Calculated properties

According to r²SCAN+SOC, the Pb_As defect in filled skutterudite LaRu₄As₁₂ (space group Im3̄) (1 of 24 replaced) has a density of states within about 0.4 eV of the Fermi energy of 0.352 states/eV per atom.

At the SG4 level, triclinic La₃PtSi₃ (space group P1̄) shows a density of states within about 0.4 eV of the Fermi energy of 0.715 states/eV per atom.

At the r²SCAN+SOC level, hexagonal Pd₅AuIn₃ (space group P6₃/mcm) shows a density of states within about 0.4 eV of the Fermi energy of 0.340 states/eV per atom.

According to r²SCAN+SOC, the Te_Se defect in hexagonal Hf₄AlC₂Se (space group P6̄m2) (1 of 4 replaced) has a density of states within about 0.4 eV of the Fermi energy of 0.230 states/eV per atom.

At the PBEsol+SOC level, hexagonal Mg₂MnNi₃ (space group P6₃/mmc) shows a density of states within about 0.4 eV of the Fermi energy of 0.690 states/eV per atom, a largest atomic spin magnetic moment of 2.972 Bohr magnetons and a largest absolute orbital contribution to an atom's magnetic moment of 0.012 Bohr magnetons.

According to DFT-HSE06, a neutral Ca vacancy in SrCa2Pd2 (space group P4/mbm) (30-atom cell) has a density of states within about 0.4 eV of the Fermi energy of 0.405 states/eV per atom.

At the DFT-r2SCAN level, the neutral La_Y defect in tetragonal LaYBC₂ (space group I4mm) (25-atom simulation cell) shows a density of states within about 0.4 eV of the Fermi energy of 0.261 states/eV per atom.

At the DFT-PBEsol level, hexagonal Cs₅KBi₂ (space group P6̄m2) shows a density of states within about 0.4 eV of the Fermi energy of 0.517 states/eV per atom.

At the HISS level, a neutral O vacancy (site 6 of 8) in CdSn6ZnO8 (space group Pm) (32-atom cell) shows a density of states within about 0.4 eV of the Fermi energy of 0.080 states/eV per atom.

According to DFT (LDA), Ag9In4 (space group P-43m) has a density of states within about 0.4 eV of the Fermi energy of 0.229 states/eV per atom.

According to DFT-PBEsol, the neutral Sc_Cu defect in cubic ScCu₄Al (space group F4̄3m) (24-atom simulation cell) has a density of states within about 0.4 eV of the Fermi energy of 0.408 states/eV per atom.

At the DFT-r2SCAN level, Zn substituting for Au in BaMg2AuSi (space group I4mm) (1 in 5) shows a density of states within about 0.4 eV of the Fermi energy of 0.391 states/eV per atom.

According to DFT-r2SCAN, monoclinic Hf₃Rh₂CuGaAl₂ (space group Cm) (remark: doubtful: the average over energy may be far from the value at the Fermi level itself, and can even change the other way) has a density of states within about 0.4 eV of the Fermi energy of 0.333 states/eV per atom.

According to DFT-PBEsol, monoclinic BaPd₅Au₇ (space group C2) has a density of states within about 0.4 eV of the Fermi energy of 0.498 states/eV per atom.

According to DFT-PBEsol, tetragonal NiIn₃ (space group P4₂/mnm) has a density of states within about 0.4 eV of the Fermi energy of 0.475 states/eV per atom.

According to BEEF-vdW, the Ca_Mg defect in tetragonal BaMgCuAs₂ (space group I4̄m2) (1 of 5 replaced) has a density of states within about 0.4 eV of the Fermi energy of 0.488 states/eV per atom.